Calculated properties

According to r²SCAN, monoclinic Na4O2F5 (space group C2/m, no. 12) has a NN O–O separation of 1.15 angstrom, a shortest O–F bond length of 2.16 angstrom and a shortest Na–F bond length of 2.23 angstrom.